| Formula | Symmetry | Theory | Net moment [μB per atom] |
|---|---|---|---|
| thorium ruthenium boride ThRu$_{3}$B$_{2}$ | P6/mmm | r2SCAN | 0.00 |